Task: estimate the DFT (PBE) result for CoGe₄NiPd₂ [Pm] (under biaxial strain of -0.5% in the (001) plane).
Answer: d_max from Pd to its first coordination shell 2.936 Å and strain component in the direction normal to (001) 0.521 %

Task: estimate the DFT (PBEsol) result for IMgPZn [P3m1] (at a pressure of 4 GPa).
Answer: directionally averaged hole effective mass (harmonic mean) 0.547 m0